| Compound | System | Theory | Hole mass (harmonic mean over directions) [m_e] |
|---|---|---|---|
| tetragonal LiH<sub>2</sub>N | under 6 GPa pressure | DFT (PBEsol) | 3.296 |